formula & space group & method & remark & bulk/shear modulus ratio & longitudinal sound velocity [km/s] & transverse speed of sound [km/s] & v$_m$ [km/s] & T$_D$ [K] & minimum lattice thermal conductivity [W/(m K)] \\
\hline
Mg$_3$Ni$_4$As$_4$ & Immm, no. 71 & r²SCAN & metallic, and in good metals electrons carry most of the heat & 2.77 & 5.28 & 2.61 & 2.93 & 355 & 0.97 \\
Nb$_6$MoMn & I4/mmm, no. 139 & r²SCAN & metallic, and in good metals electrons carry most of the heat & 3.05 & 5.21 & 2.49 & 2.80 & 324 & 0.86 \\
NaNd$_3$GeS$_7$ & P6$_3$, no. 173 & r²SCAN & - & 1.90 & 4.95 & 2.76 & 3.07 & 325 & 0.73 \\
ordered LaTe$_{0.75}$S$_{0.25}$ & R$\bar{3}$m, no. 166 & r2SCAN+rVV10 & metallic, and in good metals electrons carry most of the heat & 2.23 & 4.03 & 2.13 & 2.38 & 225 & 0.46 \\
CuPd$_2$O$_5$ & C2/c, no. 15 & r²SCAN & - & 2.65 & 6.39 & 3.20 & 3.59 & 486 & 1.5 \\
Ag$_3$ZnGaAl & P2$_1$/m, no. 11 & r²SCAN & metallic, and in good metals electrons carry most of the heat & 4.97 & 3.84 & 1.53 & 1.73 & 203 & 0.60 \\
C$_5$H$_4$CuN$_3$O & Pnma, no. 62 & r2SCAN+rVV10 & - & 3.62 & 3.65 & 1.64 & 1.85 & 252 & 0.81 \\
ordered Mg$_{0.5}$Hg$_{0.5}$O & R$\bar{3}$m, no. 166 & r²SCAN & - & 3.64 & 4.28 & 1.92 & 2.17 & 272 & 0.80 \\